Computed values

PbMg(100) slab (Pmma, no. 51), 8.0 Å film by PBE+D3(BJ) (remark: doubtful) => average DOS within approximately ±0.2 eV of the Fermi level 0.601 states/eV per atom
Hf3Rh3SiGe2 (P-6) by DFT (r2SCAN) => density ρ 11.69 g/cc, mean nearest-neighbour (NN) spacing 2.560 Å, a 6.517 Å, unit-cell parameter c 3.929 Å, average nearest-neighbor distance around Ge (CN = 9) 2.669 Å, average nearest-neighbor distance around Si (CN = 9) 2.635 Å
Nb2TaN3(010) slab (Cm, no. 8), 8.8 Å film by DFT (PBEsol) => surface energy 3.31 J m-2
ordered GeS0.25Se0.375Te0.375 (Pm, no. 6), neutral V_Se (site 2 of 3), 32-atom cell, from the pure elements by rVV10 => formation energy E_f 2.18 eV
Co2HfSi2 (I4/mmm), neutral Co vacancy, under -1.5% of biaxial strain in the (001) plane (on the ordered crystal's own axes), 25-atom cell by DFT (PBE) => average outward breathing displacement of the defect's nearest neighbours -0.249 Å, max. displacement of host atoms 0.250 Å
Zr2S2SeTe, neutral S vacancy (site 2 of 2) in a sheet, 36-atom cell by DFT (PBE) => geometric thickness (center to center of the outermost atoms) 3.383 Å, average outward breathing displacement of the defect's nearest neighbours 0.455 Å, max. displacement of host atoms 0.465 Å
PdNi(11-20) slab (R-3m, no. 166), 6.7 Å film by PET-OMat-S (machine-learned potential) => surface energy 1.73 J m-2
TiC, (001) film, about 13 Å thick, with Hf for the outermost Ti by DFT (r2SCAN) => average DOS within approximately ±0.2 eV of the Fermi level 0.151 states/eV per atom
K2Na4MnCl8 (I4/mmm) by PET-OMat-S (machine-learned potential) => shear modulus (VRH average) 11.65 GPa, modulus of elasticity (Hill average) 28.99 GPa, Γ-point frequency of the computational cell's topmost phonon branch 220.6 cm^-1, mixing enthalpy with respect to Fm-3m Na6MnCl8 and Fm-3m K6MnCl8 34.85 meV/atom, VRH Poisson's ratio 0.244, longitudinal acoustic velocity (polycrystalline average) 4.115 km/s
Sn2NbS4Se2 (P3m1, no. 156), neutral Sn_i, 36-atom cell by optB88-vdW => average DOS within approximately ±0.4 eV of the Fermi level 0.368 states/eV per atom
WSSe (R3m, no. 160), sheet, 2 layers by DFT (PBE) (remark: doubtful) => electron affinity χ 4.56 eV
ordered ZnSnAs1.5P0.5 (C2, no. 5) by DFT (r2SCAN) => electron band mass 0.04 m₀
NiPtSi2 (P4mm, no. 99) by DFT (r2SCAN) => average DOS within approximately ±0.4 eV of the Fermi level 0.261 states/eV per atom
Cr3InO4Cl4 (Fmm2, no. 42), sheet, 2 layers by rev-vdW-DF2 (remark: doubtful) => ionization potential (IP) 5.52 eV
LaPt4In (I-4m2), neutral In vacancy, under +1% of biaxial strain in the (001) plane, 24-atom cell, from the pure elements by DFT (PBEsol) => formation energy E_f 0.98 eV
HgCd2STe2(010) slab (Imm2, no. 44), 4.5 Å film by DFT (PBEsol) => electron affinity χ 3.76 eV
MoGeSi(110) slab (I4mm, no. 107), 11.6 Å film by MACE-MPA-0 (machine-learned potential) => surface energy 1.53 J m-2
SnZrBa2O6 (P4/mmm, no. 123), neutral V_Zr, 40-atom cell by DFT (PBE) => total magnetization of the cell 4 Bohr magnetons, largest local spin magnetic moment μ_spin 0.378 Bohr magnetons
MoRe2O9 (Cmmm, no. 65), P_O (site 4 of 4), 1 in 18 by DFT (PBEsol) => energy of substitution 6.96 eV
YTeF(11-20) slab (R-3m, no. 166), 6.1 Å film by DFT (PBEsol) => mean nearest-neighbour (NN) spacing 2.551 Å, geometric slab thickness excluding atomic radii 4.855 Å, shortest interatomic distance 2.145 Å
MoFeB (P-62m) by LDA (VWN) => average DOS within approximately ±0.4 eV of the Fermi level 0.743 states/eV per atom, spin polarisation near the Fermi level 5.27 %, largest local spin magnetic moment μ_spin 1.004 Bohr magnetons
Li2Pt3B (P4332), (001) surface, 6.8 Å film by r2SCAN+rVV10 => average DOS within approximately ±0.2 eV of the Fermi level 0.305 states/eV per atom
ordered Hf0.125Ti0.875Si (Pm, no. 6) by DFT (r2SCAN) => a 8.241 Å, b-axis length 3.653 Å, unit-cell parameter c 8.278 Å, β angle of the conventional unit cell 105.1 deg
NbIrSi (Pnma), (001) surface, 14.5 Å film by DFT (PBEsol) => surface energy 3.15 J m-2
GeSb2S2Te2 (R3m, no. 160), neutral V_S (6-fold site), 28-atom cell, from the pure elements by MACE-MPA-0 (machine-learned potential) (remark: doubtful: it includes the strain energy of another functional's geometry) => formation energy E_f 0.95 eV
ordered Mg0.4Cd0.2Hg0.4S0.4Te0.6(010) slab (Cm, no. 8), 4.4 Å film by DFT (PBE) => ionization potential (IP) 5.63 eV
rocksalt BaTe (Fm-3m, no. 225) by DFT (PBE) => calculated E_g 1.65 eV
Cd8Zn4Se3S5Te4 (P1) by DFT (r2SCAN) => hole effective mass (harmonic mean over directions) 0.343 m₀, mixing enthalpy with respect to Cm Cd2ZnSe2Te and Cm Cd2ZnS2Te -0.360 meV/atom
In2SeS (P63mc) by PBE+D3 => hole effective mass (harmonic mean over directions) 0.191 m₀
Sn3ZrSe8 (P-3m1, no. 164), sheet, 1 layer by r2SCAN+D3(BJ) => energy of cleavage 0.31 J m-2
Sr2HfSnO6 (I4/m) by hybrid DFT (HSE06) => calculated E_g 5.55 eV
SnGe2N4 (P21/m), (010) surface, 4.8 Å film by PBE+D3 (remark: doubtful: it includes the strain energy of another functional's geometry) => surface energy 1.86 J m-2